Simulation summary

According to r2SCAN, Mn3Pd4Ga (I4/mmm) has an average atomic basin volume of manganese from Bader analysis of 11.4 Å3, an average atomic basin volume of palladium from Bader analysis of 17.7 Å3 and an average atomic basin volume of gallium from Bader analysis of 12.7 Å3.
At the r2SCAN+U level, PuTa4O11 (P6322) shows an average atomic basin volume of plutonium from Bader analysis of 19.7 Å3, an average atomic basin volume of tantalum from Bader analysis of 9.2 Å3 and an average atomic basin volume of oxygen from Bader analysis of 13.3 Å3.
At the r2SCAN level, HfTi2Co4As4 (Pm) shows an average atomic basin volume of hafnium from Bader analysis of 13.0 Å3, an average atomic basin volume of titanium from Bader analysis of 10.2 Å3, an average atomic basin volume of cobalt from Bader analysis of 12.7 Å3 and an average atomic basin volume of arsenic from Bader analysis of 19.5 Å3.
According to r2SCAN, Ti6Pt5Cu (C2/m) has an average atomic basin volume of titanium from Bader analysis of 10.0 Å3, an average atomic basin volume of platinum from Bader analysis of 21.4 Å3 and an average atomic basin volume of copper from Bader analysis of 14.9 Å3.
At the r2SCAN+rVV10 level, CaSnSb2 (I4/mcm) shows an average atomic basin volume of calcium from Bader analysis of 15.5 Å3, an average atomic basin volume of tin from Bader analysis of 25.2 Å3 and an average atomic basin volume of antimony from Bader analysis of 37.4 Å3.
According to r2SCAN, La2ScNiIr2Sn3 (Amm2) has an average atomic basin volume of lanthanum from Bader analysis of 20.9 Å3, an average atomic basin volume of scandium from Bader analysis of 11.4 Å3, an average atomic basin volume of nickel from Bader analysis of 16.6 Å3, an average atomic basin volume of iridium from Bader analysis of 27.4 Å3 and an average atomic basin volume of tin from Bader analysis of 23.0 Å3.
According to r2SCAN+rVV10, Ag4SbSe4 (C2/m) has an average atomic basin volume of silver from Bader analysis of 19.8 Å3, an average atomic basin volume of antimony from Bader analysis of 21.0 Å3 and an average atomic basin volume of selenium from Bader analysis of 25.0 Å3.
According to r2SCAN+rVV10, KBiP2S7 (P21/c) has an average atomic basin volume of potassium from Bader analysis of 21.7 Å3, an average atomic basin volume of bismuth from Bader analysis of 21.0 Å3, an average atomic basin volume of phosphorus from Bader analysis of 10.2 Å3 and an average atomic basin volume of sulfur from Bader analysis of 29.0 Å3.